NaLiZnTe2 (P3m1) | AFQMC | cohesion energy: 2.651 eV/atom